C16H13NO5 in P-1, no. 2 | r²SCAN+rVV10 | N 2p electron count per atom (filled states) 1.8 | band center ε_2p − E_VBM of occupied N states -8.42 eV
AgYSrSe2S in Cmcm, no. 63 | r²SCAN shifted to the HSE06 gap | calculated absorption onset relative to the band gap 0.43 eV | direct absorption edge (α = 10 μm⁻¹) 3.46 eV | direct optical absorption coefficient α at λ = 589 nm 0.00 per μm | ideal PCE at 0.5 μm absorber thickness (direct transitions only) 6.4 %
Cs2MnSnCl6 in Fm-3m | r²SCAN+U+rVV10 | enthalpy of formation -1.80 eV/atom
Pa2OBr8 in Immm, no. 71 | r²SCAN+rVV10 | V/N 37.1 A^3/atom